DFT results

At the r²SCAN+rVV10 level, rhombohedral H₂HfTe [R-3m] shows a shear modulus of 28 GPa and a Young's modulus of 71 GPa.
At the DFT (r2SCAN) level, SbB3O6 [C2] shows a shear modulus of 40 GPa and a Young's modulus of 98 GPa.
At the r²SCAN+rVV10 level, Pt7Cu5 [C2/m] shows a shear modulus of 82 GPa and a Young's modulus of 221 GPa.
According to r²SCAN+rVV10, monoclinic AsPRu [P2/m] has a shear modulus of 135 GPa and a Young's modulus of 326 GPa.
At the DFT (r2SCAN) level, tetragonal BaGe₂Zn₂ [I4/mmm] shows a shear modulus of 39 GPa and a Young's modulus of 97 GPa.
According to DFT (r2SCAN), rhombohedral CTaZr₂ [R-3m] has a shear modulus of 65 GPa and a Young's modulus of 172 GPa.
At the r²SCAN+rVV10 level, monoclinic BiIn₂S₆Sc [P2₁/m] (NM calculation) shows a shear modulus of 30.4 GPa and a Young's modulus of 78.7 GPa.
According to r²SCAN+U, tetragonal CuGaO₆Te [P4₂nm] has a shear modulus of 105 GPa and a Young's modulus of 269 GPa.
According to DFT (r2SCAN), VMo3 [Fm-3m] has a shear modulus of 109 GPa and a Young's modulus of 287 GPa.
According to DFT (r2SCAN), rhombohedral S₂Sc₃ [R-3m] has a shear modulus of 46 GPa and a Young's modulus of 118 GPa.
According to r²SCAN+rVV10, monoclinic KNb₅Te₈ [C2/m] has a shear modulus of 32 GPa and a Young's modulus of 81 GPa.
According to DFT (r2SCAN), orthorhombic C₂GaZr₄ [Cmcm] has a shear modulus of 102.7 GPa and a Young's modulus of 254 GPa.
At the r²SCAN+rVV10 level, tetragonal Mg₃MnTe₄ [P-4m2] shows a shear modulus of 13 GPa and a Young's modulus of 35 GPa.
At the r²SCAN+D4 level, trigonal Bi₄GeS₄ [P-3m1] shows a shear modulus of 16 GPa and a Young's modulus of 42 GPa.
At the DFT (r2SCAN) level, Cd4Al6O12Te [I-43m] shows a shear modulus of 34 GPa and a Young's modulus of 92 GPa.
According to DFT (r2SCAN), Sr3Ge2O7 [I4/mmm] has a shear modulus of 96 GPa and a Young's modulus of 237 GPa.